First-principles data

## KAgPuSeS2 in P21/m
r2SCAN+rVV10 results
sizes of spin moments (with spin-orbit coupling, Pu): 3.95 μB
net spin moment (with spin-orbit coupling): 3.91 μB per formula unit